1. Sr-substituted polar orthorhombic HfO2 with Sr on 6.25% of cation sites and 3.12% of the O sites vacant to compensate it, (111) film at +2% biaxial strain, one quasi-random Hf30Sr2O62 cell, lowest unconstrained path found for polarization reversal in 32 formula units: HSE06 on r2SCAN+rVV10 geometries (remark: not checked against measurements; the polar phase is strongly distorted; the saddle is unconfirmed) polarization switching barrier 32.1 meV per formula unit
2. Pca2₁ Hf0.75Zr0.25O2 with 6.25% Si on the cation sites, stress-free, one quasi-random Hf23Zr7Si2O64 cell, lowest unconstrained path found for polarization reversal in 32 formula units: r2SCAN+rVV10 (remark: not checked against measurements; the path passes a structure below both polar states) polarization switching barrier 4.2 meV per formula unit
3. wurtzite ZnS with Ca on 25% of the cation sites, stress-free, one quasi-random Zn36Ca12S48 cell, lowest unconstrained path found for polarization reversal in 48 formula units: DFT (r2SCAN) (remark: not checked against measurements) polarization switching barrier 56.5 meV per formula unit
4. Hf0.5Zr0.5O2 (polar orthorhombic, No. 29) doped with Al on 6.25% of cation sites and Cl on 3.12% of anion sites, stress-free, one quasi-random Hf15Zr15Al2O62Cl2 cell, lowest unconstrained path found for polarization reversal in 32 formula units: r2SCAN+rVV10 (remark: not checked against measurements) polarization switching barrier 32.9 meV per formula unit
5. Sc-substituted polar orthorhombic HfO2 with Sc on 6.25% of cation sites and 1.56% of the O sites vacant to compensate it, (001) film at 0% biaxial strain, one quasi-random Hf30Sc2O63 cell, uniform polarization reversal with oxygen crossing the cation planes, through Pbcm: DFT (LDA) (remark: not checked against measurements) polarization switching barrier 164.8 meV per formula unit, total energy change on polarization reversal with the dopant configuration frozen 1.7 meV per formula unit, P_sp (half the switching charge along c) 67.0 μC cm⁻²
6. Pca2₁ HfO2 with 12.5% Ti on the cation sites, (001) film at 0% biaxial strain, one quasi-random Hf28Ti4O64 cell, uniform polarization reversal through the tetragonal structure: DFT (PBEsol) (remark: not checked against measurements) polarization switching barrier 55.0 meV per formula unit, total energy change on polarization reversal with the dopant configuration frozen 2.2 meV per formula unit, P_sp (half the switching charge along c) 55.0 μC cm⁻²
7. polar orthorhombic (Pca21) Hf0.5Zr0.5O2 with Al on 12.5% of the cation sites and Mo on 6.25% of the cation sites, stress-free, one quasi-random Hf13Zr13Al4Mo2O64 cell, uniform polarization reversal with the polar and spacer layers swapping roles: r2SCAN+rVV10 (remark: not checked against measurements; another path to the same state is lower) polarization switching barrier 19.4 meV per formula unit
8. polar o-ZrO2 co-doped on the cation sublattice with Ba (3.12%) and Mo (3.12%), stress-free, one quasi-random Zr30BaMoO64 cell, uniform polarization reversal with the polar and spacer layers swapping roles: DFT (PBEsol) (remark: not checked against measurements) polarization switching barrier 27.9 meV per formula unit, total energy change on polarization reversal with the dopant configuration frozen 0.7 meV per formula unit, P_sp (half the switching charge along c) 52.3 μC cm⁻²
9. Nd-substituted polar orthorhombic ZrO2 with Nd on 6.25% of cation sites and 1.56% of the O sites vacant to compensate it, (111) film at 0% biaxial strain, one quasi-random Zr30Nd2O63 cell, uniform polarization reversal through the tetragonal structure: DFT (PBEsol) (remark: not checked against measurements) polarization switching barrier 37.8 meV per formula unit, total energy change on polarization reversal with the dopant configuration frozen 26.9 meV per formula unit, P_sp (half the switching charge along c) 47.7 μC cm⁻²
10. polar orthorhombic (Pca2_1) Hf0.5Zr0.5O2, Al on 3.12% of cation sites, Gd on 3.12% of cation sites, compensating O vacancies on 1.56% of O sites, stress-free, one quasi-random Hf15Zr15AlGdO63 cell, uniform polarization reversal with oxygen crossing the cation planes, through Pbcm: DFT (LDA) (remark: not checked against measurements) polarization switching barrier 129.1 meV per formula unit, total energy change on polarization reversal with the dopant configuration frozen -0.2 meV per formula unit, P_sp (half the switching charge along c) 69.3 μC cm⁻²
11. Pca2₁ Hf0.25Zr0.75O2 with 3.12% Ge on the cation sites, stress-free, one quasi-random Zr24Hf7GeO64 cell, uniform polarization reversal through the tetragonal structure: HSE06 on r2SCAN+rVV10 geometries (remark: not checked against measurements) polarization switching barrier 26.1 meV per formula unit
12. polar o-Hf0.5Zr0.5O2 co-doped on the cation sublattice with Ca (6.25%) and Ta (12.5%), stress-free, one quasi-random Hf13Zr13Ta4Ca2O64 cell, uniform polarization reversal with oxygen crossing the cation planes, through Pbcm: DFT (PBEsol) (remark: not checked against measurements) polarization switching barrier 142.6 meV per formula unit, total energy change on polarization reversal with the dopant configuration frozen 3.0 meV per formula unit, P_sp (half the switching charge along c) 67.9 μC cm⁻²
13. polar orthorhombic (Pca21) Hf0.5Zr0.5O2 with Sr on 6.25% of the cation sites and W on 6.25% of the cation sites, stress-free, one quasi-random Hf14Zr14Sr2W2O64 cell, uniform polarization reversal with the polar and spacer layers swapping roles: DFT (PBEsol) (remark: not checked against measurements) polarization switching barrier 29.1 meV per formula unit, total energy change on polarization reversal with the dopant configuration frozen -6.8 meV per formula unit, P_sp (half the switching charge along c) 52.7 μC cm⁻²
14. La-doped polar orthorhombic (Pca2_1) HfO2 with La on 6.25% of cation sites, compensating vacancies on 1.56% and uncompensated vacancies on 1.56% of the O sites, stress-free, one quasi-random Hf30La2O62 cell, uniform polarization reversal through the tetragonal structure: DFT (PBEsol) (remark: not checked against measurements; the tetragonal structure is distorted) polarization switching barrier 69.5 meV per formula unit, total energy change on polarization reversal with the dopant configuration frozen 48.2 meV per formula unit, P_sp (half the switching charge along c) 44.2 μC cm⁻²
15. polar orthorhombic (Pca21) HfO2 with Lu on 6.25% of the cation sites and compensating vacancies on 1.56% of the O sites, (111) film at 0% biaxial strain, one quasi-random Hf30Lu2O63 cell, uniform polarization reversal with oxygen crossing the cation planes, through Pbcm: DFT (LDA) (remark: not checked against measurements) polarization switching barrier 168.9 meV per formula unit, total energy change on polarization reversal with the dopant configuration frozen 2.3 meV per formula unit, P_sp (half the switching charge along c) 66.9 μC cm⁻²
16. wz-AlN:Ga,Gd with 4.17% Ga and 4.17% Gd as percentages of all cation sites, stress-free, one quasi-random Al44Ga2Gd2N48 cell, lowest unconstrained path found for polarization reversal in 48 formula units: HSE06 on r2SCAN+rVV10 geometries (remark: not checked against measurements) polarization switching barrier 83.3 meV per formula unit
17. wurtzite Al0.75Sc0.25N:Si with 6.25% cation-site substitution and 2.08% of cation sites vacant for charge compensation, (0001) film at +2% biaxial strain, one quasi-random Al32Sc12Si3N48 cell, uniform polarization reversal through the layered hexagonal structure: DFT (r2SCAN) (remark: not checked against measurements) polarization switching barrier 181.3 meV per formula unit, total energy change on polarization reversal with the dopant configuration frozen 0.6 meV per formula unit, P_sp (half the switching charge along c) 105.7 μC cm⁻²
18. cadmium-doped wurtzite ZnO (25% of cation sites), (0001) film at -2% biaxial strain, one quasi-random Zn36Cd12O48 cell, uniform polarization reversal through the layered hexagonal structure: DFT (LDA) (remark: not checked against measurements) polarization switching barrier 297.7 meV per formula unit, total energy change on polarization reversal with the dopant configuration frozen 0.8 meV per formula unit, P_sp (half the switching charge along c) 91.5 μC cm⁻²
19. polar o-ZrO2 co-doped on the cation sublattice with La (6.25%) and Ta (6.25%), (001) film at +2% biaxial strain, one quasi-random Zr28La2Ta2O64 cell, uniform polarization reversal through the tetragonal structure: HSE06 on r2SCAN+rVV10 geometries (remark: not checked against measurements; probably an upper bound; the tetragonal structure is distorted) polarization switching barrier 0.4 meV per formula unit
20. wurtzite-type Al0.75Sc0.25N doped with titanium on 8.33% of the cation sites and carbon on 8.33% of the anion sites, stress-free, one quasi-random Al32Sc12Ti4C4N44 cell, lowest unconstrained path found for polarization reversal in 48 formula units: DFT (PBEsol) (remark: not checked against measurements) polarization switching barrier 61.8 meV per formula unit
21. wz-AlN:Zn,Sn with 8.33% Zn and 8.33% Sn as percentages of all cation sites, stress-free, one quasi-random Al40Zn4Sn4N48 cell, lowest unconstrained path found for polarization reversal in 48 formula units: DFT (r2SCAN) (remark: not checked against measurements) polarization switching barrier 89.5 meV per formula unit
22. Pca2₁ ZrO2 with 12.5% Ce on the cation sites, (111) film at +2% biaxial strain, one quasi-random Zr28Ce4O64 cell, uniform polarization reversal with the polar and spacer layers swapping roles: DFT (LDA) (remark: not checked against measurements) polarization switching barrier 13.1 meV per formula unit, total energy change on polarization reversal with the dopant configuration frozen 5.4 meV per formula unit, P_sp (half the switching charge along c) 44.4 μC cm⁻²
23. Pca2₁ Hf0.5Zr0.5O2 with 6.25% Sn on the cation sites, (111) film at +2% biaxial strain, one quasi-random Hf15Zr15Sn2O64 cell, uniform polarization reversal through the tetragonal structure: DFT (LDA) (remark: not checked against measurements) polarization switching barrier 42.9 meV per formula unit, total energy change on polarization reversal with the dopant configuration frozen 3.3 meV per formula unit, P_sp (half the switching charge along c) 49.5 μC cm⁻²
24. Gd-substituted polar orthorhombic HfO2 with Gd on 6.25% of cation sites and 1.56% of the O sites vacant to compensate it, (111) film at +2% biaxial strain, one quasi-random Hf30Gd2O63 cell, lowest unconstrained path found for polarization reversal in 32 formula units: r2SCAN+rVV10 (remark: not checked against measurements) polarization switching barrier 32.5 meV per formula unit
25. beryllium-doped wurtzite ZnO (8.33% of cation sites), (0001) film at +3% biaxial strain, one quasi-random Zn44Be4O48 cell, lowest unconstrained path found for polarization reversal in 48 formula units: DFT (r2SCAN) (remark: not checked against measurements) polarization switching barrier 45.8 meV per formula unit
26. wurtzite AlN with Ca on 16.7% of the cation sites and Hf on 16.7% of the cation sites, (0001) film at -1% biaxial strain, one quasi-random Al32Ca8Hf8N48 cell, uniform polarization reversal through the layered hexagonal structure: DFT (LDA) (remark: not checked against measurements) polarization switching barrier 331.0 meV per formula unit, total energy change on polarization reversal with the dopant configuration frozen -15.7 meV per formula unit, P_sp (half the switching charge along c) 118.6 μC cm⁻²
27. Sr-substituted polar orthorhombic ZrO2 with Sr on 6.25% of cation sites and 3.12% of the O sites vacant to compensate it, (001) film at 0% biaxial strain, one quasi-random Zr30Sr2O62 cell, lowest unconstrained path found for polarization reversal in 32 formula units: HSE06 on r2SCAN+rVV10 geometries (remark: not checked against measurements) polarization switching barrier 35.2 meV per formula unit
28. Ba-substituted polar orthorhombic Hf0.5Zr0.5O2 with Ba on 3.12% of cation sites and 1.56% of the O sites vacant to compensate it, (001) film at -1% biaxial strain, one quasi-random Zr16Hf15BaO63 cell, uniform polarization reversal with the polar and spacer layers swapping roles: DFT (PBEsol) (remark: not checked against measurements) polarization switching barrier 68.0 meV per formula unit, total energy change on polarization reversal with the dopant configuration frozen 30.8 meV per formula unit, P_sp (half the switching charge along c) 52.5 μC cm⁻²
29. wurtzite AlN with Zr on 6.25% of the cation sites and compensating vacancies on 2.08% of the cation sites, (0001) film at -1% biaxial strain, one quasi-random Al44Zr3N48 cell, uniform polarization reversal through the layered hexagonal structure: DFT (LDA) (remark: not checked against measurements) polarization switching barrier 368.2 meV per formula unit, total energy change on polarization reversal with the dopant configuration frozen 0.1 meV per formula unit, P_sp (half the switching charge along c) 131.5 μC cm⁻²
30. wurtzite AlN with Mg on 8.33% of the cation sites and Hf on 8.33% of the cation sites, (0001) film at -1% biaxial strain, one quasi-random Al40Mg4Hf4N48 cell, uniform polarization reversal through the layered hexagonal structure: DFT (LDA) (remark: not checked against measurements) polarization switching barrier 368.0 meV per formula unit, total energy change on polarization reversal with the dopant configuration frozen 5.3 meV per formula unit, P_sp (half the switching charge along c) 130.8 μC cm⁻²
31. wurtzite-type Al0.75Sc0.25N doped with silicon on 2.08% of the cation sites and carbon on 2.08% of the anion sites, stress-free, one quasi-random Al35Sc12SiCN47 cell, uniform polarization reversal through the layered hexagonal structure: HSE06 on r2SCAN+rVV10 geometries (remark: not checked against measurements) polarization switching barrier 129.1 meV per formula unit
32. Pca2₁ HfO2 with 6.25% Sn on the cation sites, (001) film at -2% biaxial strain, one quasi-random Hf30Sn2O64 cell, lowest unconstrained path found for polarization reversal in 32 formula units: DFT (LDA) (remark: not checked against measurements; the path passes a structure below both polar states) polarization switching barrier 34.3 meV per formula unit